First-principles data

Na2Cd2Se2S (C2/m) / r2SCAN+rVV10 / Cd 4d orbital occupancy per atom: 10 / centroid of the occupied Cd 4d PDOS (E_VBM = 0): -7.86 eV / Se 4p orbital occupancy per atom: 5.2 / centroid of the occupied Se 4p PDOS (E_VBM = 0): -1.64 eV / S 3p orbital occupancy per atom: 5.3 / centroid of the occupied S 3p PDOS (E_VBM = 0): -1.50 eV
Ba2EuBiO6 (P-1) / r²SCAN / Bi 6s orbital occupancy per atom: 1.0 / centroid of the occupied Bi 6s PDOS (E_VBM = 0): -8.74 eV / Bi 6p orbital occupancy per atom: 1.1 / centroid of the occupied Bi 6p PDOS (E_VBM = 0): -4.14 eV / O 2p orbital occupancy per atom: 5.1 / centroid of the occupied O 2p PDOS (E_VBM = 0): -2.03 eV
Ag2MgInSe4 (I-4) / r2SCAN+rVV10 / Ag 4d orbital occupancy per atom: 9.7 / occupied Ag 4d band center relative to the Fermi level: -3.30 eV / In 5s orbital occupancy per atom: 1.0 / occupied In 5s band center relative to the Fermi level: -6.13 eV / In 5p orbital occupancy per atom: 1.6 / Se 4p orbital occupancy per atom: 4.8
YZnGa (P-6m2) / r²SCAN / Ga 4p orbital occupancy per atom: 2.9 / occupied Ga 4p band center relative to the Fermi level: -2.32 eV
Sc2RhGe2 (C2/m) / r²SCAN / Ge 4p orbital occupancy per atom: 3.1 / occupied Ge 4p band center relative to the Fermi level: -3.24 eV
K6BaCl8 (Fm-3m) / r2SCAN+rVV10 / K 3p orbital occupancy per atom: 6.0 / centroid of the occupied K 3p PDOS (E_VBM = 0): -10.85 eV / Ba 5p orbital occupancy per atom: 6.0 / centroid of the occupied Ba 5p PDOS (E_VBM = 0): -9.82 eV / Cl 3p orbital occupancy per atom: 5.8 / centroid of the occupied Cl 3p PDOS (E_VBM = 0): -0.44 eV
Ba10LaBi9O30 (P-1) / r²SCAN / Bi 6s orbital occupancy per atom: 1.3 / centroid of the occupied Bi 6s PDOS (E_VBM = 0): -9.02 eV / Bi 6p orbital occupancy per atom: 1.2 / centroid of the occupied Bi 6p PDOS (E_VBM = 0): -4.67 eV / O 2p orbital occupancy per atom: 5.1 / centroid of the occupied O 2p PDOS (E_VBM = 0): -2.75 eV
CoRhSb2 (P-3m1) / r²SCAN / Co 3d orbital occupancy per atom: 8.1 / occupied Co 3d band center relative to the Fermi level: -1.69 eV / Rh 4d orbital occupancy per atom: 8.5 / occupied Rh 4d band center relative to the Fermi level: -2.87 eV / Sb 5s orbital occupancy per atom: 1.6 / occupied Sb 5s band center relative to the Fermi level: -10.07 eV
Hf2Ta3Ga4 (P21/c) / r²SCAN / Ga 4p orbital occupancy per atom: 2.4 / occupied Ga 4p band center relative to the Fermi level: -2.83 eV
Rb3Pb2USe6 (C2/m) / r2SCAN+rVV10 / Rb 4p orbital occupancy per atom: 6.0 / centroid of the occupied Rb 4p PDOS (E_VBM = 0): -10.69 eV / Pb 6s orbital occupancy per atom: 1.9 / centroid of the occupied Pb 6s PDOS (E_VBM = 0): -6.68 eV / Pb 6p orbital occupancy per atom: 1.6 / U 6d orbital occupancy per atom: 2.6
Sc4Ru3Ga (R-3m) / r²SCAN / Ga 4p orbital occupancy per atom: 2.6 / occupied Ga 4p band center relative to the Fermi level: -2.43 eV
WRuPd (Cmcm) / r²SCAN / W 5d orbital occupancy per atom: 4.8 / occupied W 5d band center relative to the Fermi level: -3.00 eV / Ru 4d orbital occupancy per atom: 7.2 / occupied Ru 4d band center relative to the Fermi level: -2.91 eV / Pd 4d orbital occupancy per atom: 9.2 / occupied Pd 4d band center relative to the Fermi level: -3.53 eV
C12H7BrN2O2S (P-1) / r2SCAN+rVV10 / C 2p orbital occupancy per atom: 2.6 / centroid of the occupied C 2p PDOS (E_VBM = 0): -5.08 eV / H 1s orbital occupancy per atom: 0.7 / centroid of the occupied H 1s PDOS (E_VBM = 0): -5.69 eV / O 2p orbital occupancy per atom: 4.6 / centroid of the occupied O 2p PDOS (E_VBM = 0): -3.51 eV
K2LaPaSe4 (P2/m) / r2SCAN+rVV10 / Pa 5f orbital occupancy per atom: 1.9 / occupied Pa 5f band center relative to the Fermi level: -0.83 eV / Se 4p orbital occupancy per atom: 4.7 / occupied Se 4p band center relative to the Fermi level: -3.79 eV
PtGe (P63/mmc) / r²SCAN / Pt 5d orbital occupancy per atom: 8.9 / occupied Pt 5d band center relative to the Fermi level: -4.21 eV / Ge 4s orbital occupancy per atom: 1.5 / occupied Ge 4s band center relative to the Fermi level: -9.19 eV / Ge 4p orbital occupancy per atom: 2.6 / occupied Ge 4p band center relative to the Fermi level: -4.31 eV
Ni2AuGe4 (R-3m) / r²SCAN / Ni 3d orbital occupancy per atom: 8.9 / occupied Ni 3d band center relative to the Fermi level: -2.62 eV / Au 5d orbital occupancy per atom: 9.6 / occupied Au 5d band center relative to the Fermi level: -5.18 eV / Ge 4s orbital occupancy per atom: 1.5 / occupied Ge 4s band center relative to the Fermi level: -8.85 eV